First-principles data

| compound | system | method | remark | result |
|---|---|---|---|---|
| protonolysis reaction RuF5 + CH3CH(CH3)OH → Ru(CH3CH(CH3)O)F4 + HF in the gas phase | - | transition-state theory with Eckart tunneling on PW6B95-D3(BJ)//ωB97X-D3(BJ) | the same calculation in ωB97M-V missed its lab check on rates; in ωB97M-V at 300 °C it's limited by collisions, so only an upper bound; overstated, as the saddle lies below the reactants | log10 rate constant (cm3 molecule-1 s-1, 100 °C, high-P limit) -9.5; log10 rate constant (cm3 molecule-1 s-1, 200 °C, high-P limit) -9.4; log10 rate constant (cm3 molecule-1 s-1, 300 °C, high-P limit) -9.4; log10 rate constant (cm3 molecule-1 s-1, 400 °C, high-P limit) -9.4 |
| 4H-SiC | fluorine in an interstitial position complexed with scandium incorporated on the silicon sublattice, 4H polytype, charge +1, spin 1/2, on the quasi-cubic site of Si, about Cs symmetry, nucleus: Sc with 1 F at 1.88 Å, 4 C at 2.06 to 2.20 Å and 3 Si at 2.60 Å, part of the defect, 2.17 Å from the atom with the most spin | PBEsol on HSE06 geometries | - | local spin population from Voronoi analysis 0.098 electrons |